Computed values

gas-phase reaction Hf(CH3O)(MeCp)2(CH3) + HOSiH2OSiH2OH → Hf(OSiH2OSiH2OH)(CH3O)(MeCp)(CH3) + MeCpH, second reactant: a molecular model of a pair of neighbouring silanols; surface modeled: silica; MeCpH: 1-methylcyclopentadiene by ωB97M-V//ωB97X-D3(BJ) (remark: not checked against measurements; a proton relay through the neighboring OH wasn't searched, and can be far lower) → ΔH‡(298 K) relative to separated reactants on the singlet surface 26.7 kJ/mol
Ru (Fm-3m), (111) coherent twin boundary by DFT-r2SCAN (remark: not checked against measurements) → planar fault energy -252 mJ/m², unrelaxed fault energy -188 mJ/m²